Simulation summary

| formula | space group | case | method | remark | result |
|---|---|---|---|---|---|
| co-substituted layered hexagonal Al₀.₇₅Sc₀.₂₅N (no buckling allowed) with Mg at a cation fraction of 4.17% and O at an anion fraction of 4.17% | - | zero pressure, one Al₃₄Sc₁₂Mg₂N₄₆O₂ SQS | r2SCAN+rVV10 | not checked against measurements | relative energy (wurtzite phase = 0) 108.7 meV per formula unit |
| IrAl | Pm-3m | free-standing 1.48 nm thick (110) film, 7 atomic layers | RPBE on rescaled r2SCAN geometries | - | electronic density of states at the Fermi energy, N(EF) 0.283 states/(eV atom) |